Calculations on a single gas-phase pair of neutral Y and Pb atoms (for the lowest-energy unrestricted determinant found) with scalar-relativistic r2SCAN yield an excess of α over β electrons at an interatomic distance of 0.9 Å of 1, an excess of α over β electrons at an interatomic distance of 1 Å of 1, an excess of α over β electrons at an interatomic distance of 1.1 Å of 1, an excess of α over β electrons at an interatomic distance of 1.2 Å of 1, an excess of α over β electrons at an interatomic distance of 1.3 Å of 1 and an excess of α over β electrons at an interatomic distance of 1.4 Å of 1.
With scalar-relativistic r2SCAN, we obtain for a single gas-phase pair of neutral Zn and Lu atoms (for the lowest-energy unrestricted determinant found) (remark: spin-contaminated, so the true ground state's may differ) an excess of α over β electrons at an interatomic distance of 2.2 Å of 1 and an excess of α over β electrons at an interatomic distance of 2.4 Å of 1.
With scalar-relativistic Hartree-Fock, we obtain for a single gas-phase pair of neutral Cu and Kr atoms (for the lowest-energy unrestricted determinant found) (remark: unlike r2SCAN's) an excess of α over β electrons at an interatomic distance of 0.25 Å of 3 and an excess of α over β electrons at an interatomic distance of 0.4 Å of 3.
With scalar-relativistic LDA, we obtain for a single gas-phase pair of neutral He and Tc atoms (for the lowest-energy unrestricted determinant found) (remark: unlike r2SCAN's) an excess of α over β electrons at an interatomic distance of 1.6 Å of 3.
With scalar-relativistic r2SCAN, we obtain for a single gas-phase pair of neutral Co and Y atoms (for the lowest-energy unrestricted determinant found) an excess of α over β electrons at an interatomic distance of 1.2 Å of 0.00, an excess of α over β electrons at an interatomic distance of 1.3 Å of 0.00, an excess of α over β electrons at an interatomic distance of 1.5 Å of 0.00, an excess of α over β electrons at an interatomic distance of 1.6 Å of 0.00, an excess of α over β electrons at an interatomic distance of 1.8 Å of 0.00 and an excess of α over β electrons at an interatomic distance of 2 Å of 0.00.
Calculations on an isolated pair of neutral C and Ru atoms (lowest electronic state found, spin-unrestricted) with scalar-relativistic MP2 (remark: unlike r2SCAN's) yield an excess of α over β electrons at an interatomic distance of 0.15 Å of 0.00.
With scalar-relativistic r2SCAN, we obtain for an isolated pair of neutral Ar and Cs atoms (lowest electronic state found, spin-unrestricted) an excess of α over β electrons at an interatomic distance of 2.2 Å of 1, an excess of α over β electrons at an interatomic distance of 2.4 Å of 1, an excess of α over β electrons at an interatomic distance of 2.6 Å of 1, an excess of α over β electrons at an interatomic distance of 2.8 Å of 1, an excess of α over β electrons at an interatomic distance of 3 Å of 1 and an excess of α over β electrons at an interatomic distance of 3.25 Å of 1.
Calculations on a single gas-phase pair of neutral V and Bi atoms (for the lowest-energy unrestricted determinant found) with scalar-relativistic r2SCAN yield an excess of α over β electrons at an interatomic distance of 0.3 Å of 2, an excess of α over β electrons at an interatomic distance of 0.35 Å of 0.00, an excess of α over β electrons at an interatomic distance of 0.4 Å of 0.00, an excess of α over β electrons at an interatomic distance of 0.45 Å of 0.00, an excess of α over β electrons at an interatomic distance of 0.6 Å of 0.00 and an excess of α over β electrons at an interatomic distance of 0.7 Å of 0.00.
Calculations on a single gas-phase pair of neutral P and W atoms (for the lowest-energy unrestricted determinant found) with scalar-relativistic MP2 (remark: unlike r2SCAN's) yield an excess of α over β electrons at an interatomic distance of 1.3 Å of 3.
Calculations on a single gas-phase pair of neutral Co and Tc atoms (for the lowest-energy unrestricted determinant found) with scalar-relativistic r2SCAN (remark: spin-contaminated, so the true ground state's may differ) yield an excess of α over β electrons at an interatomic distance of 1.2 Å of 0.00, an excess of α over β electrons at an interatomic distance of 1.3 Å of 0.00 and an excess of α over β electrons at an interatomic distance of 1.4 Å of 0.00.
Calculations on an isolated pair of neutral I and Re atoms (lowest electronic state found, spin-unrestricted) with scalar-relativistic CCSD(T) (remark: less sure, as one determinant describes the pair poorly; unlike r2SCAN's) yield an excess of α over β electrons at an interatomic distance of 2.4 Å of 4.
Calculations on a single gas-phase pair of neutral Ti and Rh atoms (for the lowest-energy unrestricted determinant found) with scalar-relativistic r2SCAN yield an excess of α over β electrons at an interatomic distance of 1.2 Å of 1, an excess of α over β electrons at an interatomic distance of 1.3 Å of 1, an excess of α over β electrons at an interatomic distance of 1.4 Å of 1, an excess of α over β electrons at an interatomic distance of 1.5 Å of 1, an excess of α over β electrons at an interatomic distance of 1.6 Å of 1 and an excess of α over β electrons at an interatomic distance of 1.8 Å of 1.
Calculations on a single gas-phase pair of neutral Ge and As atoms (for the lowest-energy unrestricted determinant found) with scalar-relativistic r2SCAN yield an excess of α over β electrons at an interatomic distance of 0.25 Å of 1, an excess of α over β electrons at an interatomic distance of 0.3 Å of 1, an excess of α over β electrons at an interatomic distance of 0.35 Å of 1, an excess of α over β electrons at an interatomic distance of 0.4 Å of 1, an excess of α over β electrons at an interatomic distance of 0.45 Å of 3 and an excess of α over β electrons at an interatomic distance of 0.5 Å of 1.
With scalar-relativistic r2SCAN, we obtain for an isolated pair of neutral Ti and La atoms (lowest electronic state found, spin-unrestricted) an excess of α over β electrons at an interatomic distance of 0.8 Å of 1, an excess of α over β electrons at an interatomic distance of 0.9 Å of 1, an excess of α over β electrons at an interatomic distance of 1 Å of 1, an excess of α over β electrons at an interatomic distance of 1.1 Å of 1, an excess of α over β electrons at an interatomic distance of 1.2 Å of 3 and an excess of α over β electrons at an interatomic distance of 1.3 Å of 3.
With scalar-relativistic r2SCAN, we obtain for a single gas-phase pair of neutral Kr and Re atoms (for the lowest-energy unrestricted determinant found) an excess of α over β electrons at an interatomic distance of 3.75 Å of 5.
Calculations on a single gas-phase pair of neutral N and Cd atoms (for the lowest-energy unrestricted determinant found) with scalar-relativistic LDA (remark: unlike r2SCAN's) yield an excess of α over β electrons at an interatomic distance of 1.8 Å of 1.
With scalar-relativistic ωB97M-V, we obtain for an isolated pair of neutral Na and Sc atoms (lowest electronic state found, spin-unrestricted) (remark: unlike r2SCAN's) an excess of α over β electrons at an interatomic distance of 0.125 Å of 0.00, an excess of α over β electrons at an interatomic distance of 0.15 Å of 0.00, an excess of α over β electrons at an interatomic distance of 0.2 Å of 2, an excess of α over β electrons at an interatomic distance of 1 Å of 2, an excess of α over β electrons at an interatomic distance of 1.1 Å of 2 and an excess of α over β electrons at an interatomic distance of 1.2 Å of 2.
With scalar-relativistic r2SCAN, we obtain for a single gas-phase pair of neutral Mg and Zr atoms (for the lowest-energy unrestricted determinant found) an excess of α over β electrons at an interatomic distance of 0.2 Å of 2, an excess of α over β electrons at an interatomic distance of 0.25 Å of 2, an excess of α over β electrons at an interatomic distance of 0.3 Å of 2, an excess of α over β electrons at an interatomic distance of 0.35 Å of 2, an excess of α over β electrons at an interatomic distance of 0.4 Å of 2 and an excess of α over β electrons at an interatomic distance of 0.45 Å of 2.
Calculations on a single gas-phase pair of neutral F and V atoms (for the lowest-energy unrestricted determinant found) with scalar-relativistic CCSD(T) (remark: unlike r2SCAN's) yield an excess of α over β electrons at an interatomic distance of 0.125 Å of 0.00, an excess of α over β electrons at an interatomic distance of 0.15 Å of 0.00, an excess of α over β electrons at an interatomic distance of 1.3 Å of 2 and an excess of α over β electrons at an interatomic distance of 1.4 Å of 2.
Calculations on a single gas-phase pair of neutral Tc and Te atoms (for the lowest-energy unrestricted determinant found) with scalar-relativistic r2SCAN yield an excess of α over β electrons at an interatomic distance of 1.4 Å of 1, an excess of α over β electrons at an interatomic distance of 1.5 Å of 1, an excess of α over β electrons at an interatomic distance of 1.6 Å of 1, an excess of α over β electrons at an interatomic distance of 1.8 Å of 5, an excess of α over β electrons at an interatomic distance of 2 Å of 5 and an excess of α over β electrons at an interatomic distance of 2.2 Å of 5.
With scalar-relativistic PBE0, we obtain for a single gas-phase pair of neutral Y and Cd atoms (for the lowest-energy unrestricted determinant found) (remark: unlike r2SCAN's) an excess of α over β electrons at an interatomic distance of 0.8 Å of 1.
Calculations on an isolated pair of neutral Na and Ru atoms (lowest electronic state found, spin-unrestricted) with scalar-relativistic r2SCAN yield an excess of α over β electrons at an interatomic distance of 0.25 Å of 1, an excess of α over β electrons at an interatomic distance of 0.3 Å of 1, an excess of α over β electrons at an interatomic distance of 0.35 Å of 1, an excess of α over β electrons at an interatomic distance of 0.4 Å of 1, an excess of α over β electrons at an interatomic distance of 0.45 Å of 1 and an excess of α over β electrons at an interatomic distance of 0.5 Å of 1.
With scalar-relativistic CCSD(T), we obtain for an isolated pair of neutral Ti and Bi atoms (lowest electronic state found, spin-unrestricted) (remark: unlike r2SCAN's) an excess of α over β electrons at an interatomic distance of 2 Å of 1.
Calculations on a single gas-phase pair of neutral Cl and Hf atoms (for the lowest-energy unrestricted determinant found) with scalar-relativistic ωB97M-V (remark: unlike r2SCAN's) yield an excess of α over β electrons at an interatomic distance of 1.2 Å of 1.